Computed values

formula  system  method  remark  log stability constant (log₁₀ K) at 25 °C  ΔG° of reaction at 25 °C [kJ/mol]
the aqueous equilibrium [Ni(H2O)6]²⁺ + C3H5NO2S²⁻ ⇌ [Ni(C3H5NO2S)(H2O)3] + 3 H2O  ligand, in any protonation state: L-cysteinate  ωB97M-V/SMD//B3LYP-D4 with 12 explicit outer waters  this method missed its lab check; the method's mean absolute error on like measurements is 1.8 log units  14.8  -84.7